Calculated properties

DFT (r2SCAN) predicts that a neutral Ga-on-Al antisite (site 1 of 4) in Ga2Al4P3As3 [Pm] (24-atom cell) has an average nearest-neighbor outward relaxation at the defect site of 0.004 Å and a greatest distance moved by any host atom of 0.008 Å.

DFT (r2SCAN) predicts that neutral V_As (site 2 of 5) in ordered InP0.375As0.625 [P3m1, No. 156] (48-site supercell) has an average nearest-neighbor outward relaxation at the defect site of -0.360 Å and a greatest distance moved by any host atom of 0.366 Å.

DFT (PBEsol) predicts that neutral Ga_Hf in MgHf2Ga9 [P4/mmm, No. 123] (24-site supercell) has an average nearest-neighbor outward relaxation at the defect site of -0.012 Å and a greatest distance moved by any host atom of 0.081 Å.

DFT (r2SCAN) predicts that a neutral Ta-on-Zr antisite in ZrTa2C3 [C2/c] (36-atom cell) has an average nearest-neighbor outward relaxation at the defect site of -0.045 Å and a greatest distance moved by any host atom of 0.048 Å.

DFT (r2SCAN) predicts that a neutral Cu-on-Pd antisite in Pd2CuIn [P4/mmm] (32-atom cell) has an average nearest-neighbor outward relaxation at the defect site of -0.025 Å and a greatest distance moved by any host atom of 0.064 Å.

DFT (r2SCAN) gives neutral Si_Ge (next to 3 Ge and 1 Si) in ordered Si0.5Ge0.5 [Imm2, No. 44] (32-site supercell) an average nearest-neighbor outward relaxation at the defect site of -0.035 Å and a greatest distance moved by any host atom of 0.036 Å.

DFT (PBEsol) predicts that a neutral Au-on-In antisite in Ca3Au4Zn2In2 [P-3m1] (33-atom cell) has an average nearest-neighbor outward relaxation at the defect site of 0.046 Å and a greatest distance moved by any host atom of 0.086 Å.

DFT (r2SCAN) gives neutral Al_Co (site 2 of 2) in TaCo6Al [P-6m2, No. 187] (24-site supercell) an average nearest-neighbor outward relaxation at the defect site of 0.037 Å and a greatest distance moved by any host atom of 0.218 Å.

DFT (r2SCAN) gives neutral V_Sc (site 2 of 4) in YScN2 [R3m, No. 160] (48-site supercell) an average nearest-neighbor outward relaxation at the defect site of 0.179 Å and a greatest distance moved by any host atom of 0.181 Å.

DFT (r2SCAN) predicts that a neutral Sb-on-Sn antisite in CaSn2Sb [P4/mmm] (32-atom cell) has an average nearest-neighbor outward relaxation at the defect site of 0.020 Å and a greatest distance moved by any host atom of 0.140 Å.

DFT (r2SCAN) gives neutral V_Sn (site 4 of 4) in Sn5Ge7 [P2, No. 3] (24-site supercell) an average nearest-neighbor outward relaxation at the defect site of -0.211 Å and a greatest distance moved by any host atom of 0.270 Å.

DFT (r2SCAN) predicts that neutral Pd_Pt (7-fold site) in SrCa2Pt8Pd [C2/m, No. 12] (36-site supercell) has an average nearest-neighbor outward relaxation at the defect site of 0.008 Å and a greatest distance moved by any host atom of 0.026 Å.

DFT (r2SCAN) gives a neutral Co-on-Mg antisite in MgCo [Fd-3m] (24-atom cell) an average nearest-neighbor outward relaxation at the defect site of -0.039 Å and a greatest distance moved by any host atom of 0.093 Å.

DFT (r2SCAN) predicts that a neutral Ru-on-Zr antisite in ZrNbRu2 [P4/mmm] (32-atom cell) has an average nearest-neighbor outward relaxation at the defect site of 0.155 Å and a greatest distance moved by any host atom of 0.292 Å.

DFT (r2SCAN) gives neutral V_Sn in Ba2Ag4SnGe3 [P-4m2, No. 115] (40-site supercell) an average nearest-neighbor outward relaxation at the defect site of -0.068 Å and a greatest distance moved by any host atom of 0.086 Å.

DFT (r2SCAN) gives neutral Co_Fe in FeCo2Ga [P4/mmm, No. 123] (32-site supercell) an average nearest-neighbor outward relaxation at the defect site of -0.018 Å and a greatest distance moved by any host atom of 0.018 Å.

DFT (r2SCAN) gives neutral V_Y in Y2Sc4InN7 [C2/m, No. 12] (42-site supercell) an average nearest-neighbor outward relaxation at the defect site of 0.127 Å and a greatest distance moved by any host atom of 0.136 Å.

DFT (r2SCAN) predicts that neutral Ni_La in La2NiGeO6 [C2/m, No. 12] (30-site supercell) (remark: not the ground state) has an average nearest-neighbor outward relaxation at the defect site of -0.177 Å and a greatest distance moved by any host atom of 0.257 Å.

hybrid DFT (HSE06) gives a neutral Te vacancy (site 3 of 3) in Pb2Cd6Se5Te3 [P1] (32-atom cell) an average nearest-neighbor outward relaxation at the defect site of -0.315 Å and a greatest distance moved by any host atom of 0.853 Å.

DFT (r2SCAN) predicts that a neutral Ni vacancy in CoNiGe4 [Fmmm] (24-atom cell) has an average nearest-neighbor outward relaxation at the defect site of -0.024 Å and a greatest distance moved by any host atom of 0.077 Å.

DFT (r2SCAN) predicts that a neutral Ga vacancy in La2Ga2Sn [P4/mbm] (30-atom cell) (remark: doubtful: the result may have an error that comes from the set-up or the analysis) has an average nearest-neighbor outward relaxation at the defect site of -0.080 Å.

DFT (r2SCAN) predicts that neutral Pt_Ge (4-fold site) in La2Pt4AlGe3 [P-4m2, No. 115] (30-site supercell) has an average nearest-neighbor outward relaxation at the defect site of 0.148 Å and a greatest distance moved by any host atom of 0.311 Å.

DFT (r2SCAN) gives a neutral La vacancy (next to 3 As and 3 Sb) in La6Sb3As2Te [C2/m] (36-atom cell) an average nearest-neighbor outward relaxation at the defect site of 0.112 Å and a greatest distance moved by any host atom of 0.191 Å.

hybrid DFT (HSE06) gives neutral V_O (site 1 of 4) in SrSc2TiO6 [Pmn2_1, No. 31] (40-site supercell) an average nearest-neighbor outward relaxation at the defect site of 0.034 Å and a greatest distance moved by any host atom of 0.161 Å.